DFT results

| crystal | space group | theory | remark | result |
|---|---|---|---|---|
| Mo2 W7 | P-3m1 | EAM (force field) | - | G_Hill 150.2 GPa; Hill Young's modulus E_H 385.4 GPa; C11 494.9 GPa; C12 195.8 GPa; C13 197.3 GPa; C33 496.4 GPa |
| Hg2 Se4 Te1 Zn3 | R3m | PBEsol | - | G_Hill 19.77 GPa; Hill Young's modulus E_H 52.96 GPa; C11 83.67 GPa; C12 39.77 GPa; C13 37.59 GPa; C33 98.42 GPa |
| Cd4 Hg1 S1 Se1 Te3 | Cm | PBEsol | - | G_Hill 14.84 GPa; Hill Young's modulus E_H 40.18 GPa; highest Γ-point phonon frequency of the simulation cell 256.9 1/cm; ΔH_mix relative to Cd5SSeTe3 (Cm) and Hg5SSeTe3 (Cm) -9.511 meV per atom; Poisson's ratio (Hill) 0.354; longitudinal sound speed in the polycrystalline material 3.264 km s⁻¹ |
| Al1 As3 Ga4 Sb2 | Cm | PBEsol | - | G_Hill 36.87 GPa; Hill Young's modulus E_H 92.18 GPa; highest Γ-point phonon frequency of the simulation cell 347.6 1/cm; ΔH_mix relative to Al5Sb2As3 (Cm) and Ga5Sb2As3 (Cm) -2.005 meV per atom; Poisson's ratio (Hill) 0.250; empirically estimated Vickers hardness 5.567 GPa |
| Ag1 Cd2 Nb1 | P4/mmm | PET-OMAD-S (machine-learned potential) | - | G_Hill 30.64 GPa; Hill Young's modulus E_H 83.98 GPa; C11 177.0 GPa; C12 67.75 GPa; C13 99.05 GPa; C33 107.8 GPa |
| Hf1 N2 Zn1 | I-42d | PBEsol | - | G_Hill 48.40 GPa; Hill Young's modulus E_H 131.6 GPa; relative energy vs. the P3m1 polymorph 117.0 meV per atom; Poisson's ratio (Hill) 0.359; longitudinal sound speed in the polycrystalline material 5.087 km s⁻¹ |
| Cd5 Se2 Te4 Zn1 | P3m1 | PBEsol | - | G_Hill 15.60 GPa; Hill Young's modulus E_H 41.99 GPa; C11 69.78 GPa; C12 34.14 GPa; C13 31.21 GPa |
| S2 Sr1 | I4/mcm | PET-OMAD-S (machine-learned potential) | - | G_Hill 29.62 GPa; Hill Young's modulus E_H 74.51 GPa; C11 81.44 GPa; C12 49.09 GPa; C13 27.90 GPa; C33 89.36 GPa |
| Ta4W2Ti3 | P-3m1 | PET-MAD-S 1.6 (machine-learned potential) | - | G_Hill 33.30 GPa; Hill Young's modulus E_H 92.50 GPa; C11 197.7 GPa; C12 114.0 GPa; C13 106.2 GPa; C33 200.8 GPa |
| Hg1 Mn3 Te4 | Pm | SevenNet-l3i5 (machine-learned potential) | not the ground state | G_Hill 10.85 GPa; Hill Young's modulus E_H 29.38 GPa; Poisson's ratio (Hill) 0.354; longitudinal sound speed in the polycrystalline material 2.983 km s⁻¹; polycrystalline transverse sound velocity 1.419 km s⁻¹; Debye temperature derived from elastic moduli 147.1 K |
| Cu1 Mo3 | Pm-3n | EAM (force field) | - | G_Hill 95.81 GPa; Hill Young's modulus E_H 247.5 GPa; C11 381.4 GPa; C12 106.3 GPa; C44 74.96 GPa; Poisson's ratio (Hill) 0.292 |
| ordered Cs0.75Rb0.25Br2 | Cm | PET-OMat-S+D3(BJ) (machine-learned potential) | - | G_Hill 2.76 GPa; Hill Young's modulus E_H 7.59 GPa; highest Γ-point phonon frequency of the simulation cell 212.4 1/cm; ΔH_mix relative to CsBr2 (C2/m) and RbBr2 (C2/m) 2.153 meV per atom; Poisson's ratio (Hill) 0.378; longitudinal sound speed in the polycrystalline material 2.013 km s⁻¹ |
| Al1 C2 Mg1 Ti4 | P-6m2 | MACE-MPA-0 (machine-learned potential) | - | G_Hill 63.22 GPa; Hill Young's modulus E_H 161.9 GPa; C11 233.8 GPa; C12 100.6 GPa; C13 62.50 GPa; C33 199.6 GPa |
| Nb1 Si4 V1 W2 | Pmm2 | PET-OMat-S (machine-learned potential) | doubtful: it relaxed to a cell whose proportions differ from the given one's by over 8% | G_Hill 43.53 GPa; Hill Young's modulus E_H 121.0 GPa; Poisson's ratio (Hill) 0.390; longitudinal sound speed in the polycrystalline material 5.276 km s⁻¹; polycrystalline transverse sound velocity 2.243 km s⁻¹; Debye temperature derived from elastic moduli 306.3 K |
| Ta2ZnAl | Amm2 | PET-MAD-S 1.6 (machine-learned potential) | - | G_Hill 55.58 GPa; Hill Young's modulus E_H 149.2 GPa; Poisson's ratio (Hill) 0.342; longitudinal sound speed in the polycrystalline material 4.448 km s⁻¹; polycrystalline transverse sound velocity 2.178 km s⁻¹; Debye temperature derived from elastic moduli 288.5 K |
| Cd2 Mg4 S3 Te3 | P1 | PET-OMAD-S+D3(BJ) (machine-learned potential) | - | G_Hill 13.49 GPa; Hill Young's modulus E_H 37.08 GPa; Poisson's ratio (Hill) 0.374; longitudinal sound speed in the polycrystalline material 4.040 km s⁻¹; polycrystalline transverse sound velocity 1.814 km s⁻¹; Debye temperature derived from elastic moduli 203.0 K |
| Ba1 In2 Se4 | I422 | MACE-MPA-0 (machine-learned potential) | - | G_Hill 12.12 GPa; Hill Young's modulus E_H 30.68 GPa; C11 32.21 GPa; C12 13.29 GPa; C13 11.92 GPa; C33 66.42 GPa |
| Se1 Ti3 | Cmcm | MACE-MPA-0 (machine-learned potential) | - | G_Hill 51.88 GPa; Hill Young's modulus E_H 138.4 GPa; Poisson's ratio (Hill) 0.334; longitudinal sound speed in the polycrystalline material 6.083 km s⁻¹; polycrystalline transverse sound velocity 3.036 km s⁻¹; Debye temperature derived from elastic moduli 399.0 K |
| As1 Rb1 Sn1 | R3m | PET-MAD-S 1.6 (machine-learned potential) | - | G_Hill 20.47 GPa; Hill Young's modulus E_H 49.76 GPa; C11 56.18 GPa; C12 14.71 GPa; C13 15.95 GPa; C33 56.75 GPa |
| YRhAu2 | I4/mmm | MACE-MPA-0 (machine-learned potential) | - | G_Hill 47.66 GPa; Hill Young's modulus E_H 127.0 GPa; C11 173.0 GPa; C12 110.3 GPa; C13 100.3 GPa; C33 173.4 GPa |
| Al3 Ga5 O20 Si4 | P1 | SevenNet-0 (machine-learned potential) | - | G_Hill 58.22 GPa; Hill Young's modulus E_H 144.3 GPa; highest Γ-point phonon frequency of the simulation cell 1016 1/cm; ΔH_mix relative to Al2SiO5 (Pnnm) and Ga2SiO5 (Pnnm) 1.823 meV per atom; Poisson's ratio (Hill) 0.240; longitudinal sound speed in the polycrystalline material 6.686 km s⁻¹ |
| Al2 Fe3 In1 | P4/mmm | PET-OMat-S (machine-learned potential) | - | G_Hill 61.16 GPa; Hill Young's modulus E_H 154.4 GPa; C11 193.2 GPa; C12 91.03 GPa; C13 74.05 GPa; C33 132.7 GPa |
| Cu4 La1 Zn2 | I4/mmm | PET-OMat-S (machine-learned potential) | - | G_Hill 32.48 GPa; Hill Young's modulus E_H 86.77 GPa; C11 143.8 GPa; C12 70.39 GPa; C13 52.24 GPa; C33 155.0 GPa |
| Br2 Hg1 O2 Sr2 | C2/m | MACE-MPA-0 (machine-learned potential) | - | G_Hill 9.97 GPa; Hill Young's modulus E_H 27.50 GPa; Poisson's ratio (Hill) 0.380; longitudinal sound speed in the polycrystalline material 3.054 km s⁻¹; polycrystalline transverse sound velocity 1.345 km s⁻¹; Debye temperature derived from elastic moduli 155.8 K |